Computed values

crystal	space group	method	net moment [μB per atom]
OsIr₂Te₆	Pnma	r2SCAN	0.00